Simulation summary

With PBEsol on rescaled r2SCAN geometries, we obtain for Al3Ir (space group P6_3/mmc, hexagonal) (remark: not checked against measurements) an area-normalized bulk ballistic conductance G_bal/A along [11-20] at 300 K of 0.268 ×10¹⁵ S/m². Calculations on Pt2Si (space group I4/mmm, tetragonal) with r2SCAN (remark: not checked against measurements) yield an area-normalized bulk ballistic conductance G_bal/A along [110] at 300 K of 0.539 ×10¹⁵ S/m².